Computed values

When Bi2 K1 Rb1 S4 (C2) is calculated with DSH, the calculated energy gap is 3.0 eV. We ran N12 on Cl4 Cs2 Yb1 (I4/mmm) (at 3 GPa) (remark: 4f levels left out) and found that its calculated energy gap is 5.8 eV. We ran HISS on Al1 Si2 Sr1 (P-3m1) (on the lattice of LaAlSi2) and found that its calculated energy gap is 0.0 eV. When Co4 Ni1 (Immm) (+1.2% biaxial strain in the (100) plane) is calculated with HSE06, the calculated energy gap is 0.0 eV. When Mo2 Ta2 W3 (R-3m) is calculated with PBEsol+DMFT, the calculated energy gap is 0.0 eV. When Cd4 S1 Se2 Te1 (I-42m) is calculated with HISS, the calculated energy gap is 1.9 eV. When Ba2 Bi2 Cd1 (Cmc21) is calculated with vdW-DF-cx (remark: doubtful: the gap is so narrow that the bands may be crossed or inverted), the calculated energy gap is 0.0 eV. We ran SCAN+rVV10 on B2 Cl2 O3 Sn1 (P31m) and found that its calculated energy gap is 2.7 eV. When cristobalite-type BAsO4 (I-4) (+2.4% biaxial strain in the (110) plane, other dimensions held) is calculated with GW (G0W0 from r²SCAN), the calculated energy gap is 7.9 eV. When Hf1 S10 Ti4 (C2/m) (+1.6% biaxial strain in the (001) plane, other dimensions held) is calculated with r²SCAN+rVV10, the calculated energy gap is 0.5 eV. We ran rev-vdW-DF2 on Co3 Fe2 Ge1 (P-3m1) (-2% uniaxial strain along [0001]) and found that its calculated energy gap is 0.0 eV. When Cl4 S1 Se3 Y4 (Fmm2) is calculated with DSH, the calculated energy gap is 4.2 eV. When Li1 Te2 Y1 (P3m1) is calculated with HSE06, the calculated energy gap is 2.0 eV. We ran HSE06 on B4 Nb1 (Immm) and found that its calculated energy gap is 0.0 eV. When Cd5 Cu1 (P4/mmm) is calculated with GGA-PBEsol, the calculated energy gap is 0.0 eV. When Cl2 F1 Rb1 (P4/mmm) is calculated with SCAN, the calculated energy gap is 2.7 eV. We ran HSE06 on Cu2CdGeSe2Te2 (C2) and found that its calculated energy gap is 0.7 eV. We ran HSE12 on Cu1 Pt1 (P63/mmc) and found that its calculated energy gap is 0.0 eV. When InAsO4 (I41/a) is calculated with r²SCAN (remark: doubtful: two programs disagree under PBEsol), the calculated energy gap is 2.3 eV. We ran PBE0 on O6 Sr2 Ti1 Zr1 (C2/m) (+0.8% biaxial strain in the (001) plane) and found that its calculated energy gap is 4.9 eV. We ran RS-DDH+SOC on Ag1 La1 Mo2 O8 (I-4) (at 15 GPa) and found that its calculated energy gap is 3.5 eV. We ran HSEsol on Cu2 Ga3 Sr1 (P6/mmm) (on the lattice of SrPd2Ga3) and found that its calculated energy gap is 0.0 eV. When Lu1 Pt2 Si2 (I4/mmm) (on the lattice of LuCr2Si2) is calculated with BLYP, the calculated energy gap is 0.0 eV. When Al3 Ga1 N2 P2 (Pm) is calculated with LDA (VWN), the calculated energy gap is 0.6 eV. When Au1 Ir2 La2 (Immm) is calculated with HSE03, the calculated energy gap is 0.0 eV. When Zr2BS (P63/mmc) is calculated with HSE06, the calculated energy gap is 0.0 eV. When Pt2Cu (I4/mmm) is calculated with HISS, the calculated energy gap is 0.0 eV. We ran WC on Au1 Nb2 Pt1 (I4/mmm) and found that its calculated energy gap is 0.0 eV. When Mg3CdO4 (P3m1) is calculated with HSEsol, the calculated energy gap is 2.5 eV. When Ge2C (Imm2) is calculated with GGA-PBEsol, the calculated energy gap is 0.0 eV. We ran HSE06 on Ga4AlP4Sb (Imm2) and found that its calculated energy gap is 1.4 eV. When Ba2PtAu (Amm2) (at 3 GPa) is calculated with HSE06, the calculated energy gap is 0.0 eV.